Calculations on the defect pair of interstitial oxygen and off-center fluorine substituting for cobalt in Co (space group Fm$\bar{3}$m, no. 225) (pair at 2.43 Å in a cell of 108 lattice sites, no bridging host atoms, 4 Co in the first shell of F, 5 in that of O) with DFT-r2SCAN yield a local magnetic moment on F of 0.10 μB and a local magnetic moment on O of 0.19 μB.